First-principles data

Q: What does r²SCAN give for O on the Sb site (O(Sb)) in gallium antimonide (GaSb) (relaxed off-site O configuration, -1 charge state)?
A: The O off-centering distance d_off is 0.81 angstrom.

Q: What does optB88-vdW//rev-vdW-DF2 give for the reaction MoCp2Cl2* → Mo(cyclo[CCHCHCHCH])CpCl2* + H* on Mo(110) precovered with 14.3 Al per nm² (simulation cell of 1.75 nm² in the surface plane) (remark: the same calculation in rev-vdW-DF2 missed its lab check on clean surfaces' barriers; it binds differently on the clean surface)?
A: The ΔΔE_TS (covered − clean, each vs. gas phase) is 1.26 eV.

Task: estimate the LAK on r2SCAN geometries result for an O atom (bonded to 3 In and 1 Zn; 2.57 Å from the defect) at an O vacancy holding one H (charge -1; as H on metal; the missing O was bonded to 2 In and 2 Zn; nearest metals Zn at 1.8 Å, Zn at 1.9 Å, In at 2.1 Å, In at 2.6 Å and Zn at 3.7 Å) in amorphous In-Ga-Zn oxide (In:Ga:Zn = 3:1:1) (remark: such values missed their lab check; a learned potential made the glass; it may ionize in a larger cell; metals trap two of the electrons, and in HSE06 such forms are almost never as stable as charge +1).
Answer: ¹⁷O quadrupolar coupling constant C_Q 1.90 MHz

Q: What does PBEsol ΔSCF on r2SCAN+rVV10 geometries give for an F atom (bonded to C, and to Hf of the surface; F-C 1.43 Å, F-surface Hf 2.43 Å) of intact adsorbed hexafluorobutadiene on clean m-HfO2(001) (surface concentration Γ = 0.95 nm⁻²) (remark: not checked against measurements; the surface is metastable, as it has a lower form; at best metastable, as a reacted form is lower; a bond of the surface opens)?
A: The F 1s BE relative to that of F bound to C in C4F6 vapor (1.35 Å from the adjacent heavy atom) is -0.88 eV.